Computed values

The band of the torsion of CH3 bonded to Si (mixed with the skeletal bend at OH bonded to two Al; 3 modes per cell) at the reacting site before the step O-SiMe3* + ZnEt2 → O-ZnEt* + SiMe3Et (earlier: SiMe3(NMe2) binds at O-H and loses NMe2 as HNMe2) on hydroxylated α-Al<sub>2</sub>O<sub>3</sub>(0001) (15.3 bridging OH/nm²) (supercell cross-section 1.4 nm²) was studied in r2SCAN+rVV10 (remark: such values missed their lab check in r2SCAN+rVV10; less sure, as it couples to atoms that were held), where its harmonic band position averaged over modes with intensities as weights equals 336 cm⁻¹ and its harmonic band position after H → D exchange equals 283 cm⁻¹.

Within r2SCAN+rVV10, one calcium atom on free-standing monolayer 1H-WS<sub>2</sub> with oxygen in place of one sulfur of the upper face (relaxed adsorption geometry, approach from above) (remark: the spin state depends on the k-mesh) is found to have a local magnetic moment on the Ca atom from Hirshfeld partitioning of 0.48 Bohr magnetons and a total spin moment M<sub>tot</sub> of 2 Bohr magnetons.

Within r2SCAN on r2SCAN+rVV10 geometries, a Ta atom (in C10H31N5Ta; bonded to 5 N, and to O of the surface) of reacted Ta(NMe2)5 (turned into C10H31N5Ta (with H from the slab, on O)) on hydroxylated monoclinic ZrO<sub>2</sub>(-111) surface (4.5 bridging OH/nm²) (adsorbate coverage of 0.75 per nm²) (remark: other products may be lower) is found to have a Bader effective charge of tantalum in the ground state of 2.66 e, a final-state Bader charge of Ta, including the core-hole charge of 2.37 e and a screening electrons gained by the adsorbate with the core hole (Bader count, which overstates charge transfer) of 0.15.

Cu(P(CH3)3)Cp adsorbed on Al-terminated θ-CuAl2(001) precovered with 3.3 (Cp) per nm² (cell cross-section 1.83 nm^2) was studied in optB88-vdW//rev-vdW-DF2 (remark: the same calculation in rev-vdW-DF2 missed its lab check on clean surfaces; the search may have missed a lower arrangement of the layer; it binds differently on the clean surface), where its change in adsorption energy relative to the clean surface (positive = weaker binding) equals 0.94 eV.

Within DFT-r2SCAN, an In atom (bonded to 5 O; to 6 O without the defect; 2.84 Å from the defect) at an O vacancy (charge +2; the missing O was bonded to 3 In; nearest metals In at 2.3 Å, In at 2.4 Å, In at 2.8 Å, In at 3.6 Å and In at 3.6 Å) in amorphous In-Ga-Zn-O (In:Ga:Zn = 4:1:1) (remark: such values missed their lab check, which had only other elements; a learned potential made the glass; includes a lasting rearrangement of the glass) is found to have a ¹¹⁵In NQCC (C_Q) of -296 MHz and an asymmetry η<sub>Q</sub> of the quadrupole coupling tensor of 0.61.

interstitial O atom in the vicinity of the a-Al<sub>2</sub>O<sub>3</sub>/a-InGaZnO<sub>4</sub> interface (5.0 Å from interface 2 in a-Al<sub>2</sub>O<sub>3</sub>, bonded to 1 O for q = +2 and to 3 Al for q = -2) was studied in DFT-HSE06 (remark: one site in one model; a metastable level; not converged with the cell's size; its depth differs with its charge; this method missed its lab check), where its vertical trap level E<sub>T</sub> − E<sub>V</sub>(a-InGaZnO<sub>4</sub>) for charge -1 → -2 equals 3.38 eV, its relaxation energy after the vertical transition from charge -1 to -2 equals 1.52 eV, its vertical trap level E<sub>T</sub> − E<sub>V</sub>(a-InGaZnO<sub>4</sub>) for charge -2 → -1 equals 0.47 eV, its relaxation energy after the vertical transition from charge -2 to -1 equals 1.38 eV and its mass-weighted structural difference between the equilibrium geometries in charge states -1 and -2 equals 3.0 amu^½ Å.

An O atom (bonded to 2 In and 1 Ga; to 3 In and 1 Ga without the defect; 3.85 Å from the defect) at interstitial H (charge +1; as a hydroxyl; nearest metals In at 2.5 Å, Ga at 2.5 Å, Zn at 2.9 Å, In at 2.9 Å and In at 3.1 Å) in amorphous In-Ga-Zn-O (In:Ga:Zn = 5:1:3) was studied in DFT-r2SCAN (remark: not checked against measurements; a learned potential made the glass; includes a lasting rearrangement of the glass; without the cell's charged background, about 0.2 eV higher per unit of positive charge; with the core hole its sign may differ), where its O 1s binding energy shift in the initial-state approximation, relative to the O mean in the pristine film equals 0.20 eV and its O 1s binding energy shift in the initial-state approximation, relative to the same atom without the defect equals -0.12 eV.

Within r2SCAN ΔSCF on r2SCAN+rVV10 geometries, a surface Pd atom (bonded to H and 9 Pd; level with the adsorbate-free surface's top heavy atom; one of 6 alike) beside reacted GeH4 (split into GeH (on Pd) and 3 × H (on Pd)) on bare Pd(111) surface (adsorbate coverage of 0.95 per nm²) (remark: its lab check passed, but had no case like this; other products may be lower) is found to have a Pd 3d5/2 binding energy (referenced to the Fermi level, calibrated to one measured line) of 335.11 eV, a ΔE<sub>B</sub>(Pd 3d5/2) relative to the substrate line of 0.03 eV, an initial-state term of ΔE<sub>B</sub>(Pd 3d5/2) relative to the substrate line of -0.25 eV and a final-state (screening) contribution to the Pd 3d5/2 binding energy shift from the substrate line of 0.28 eV.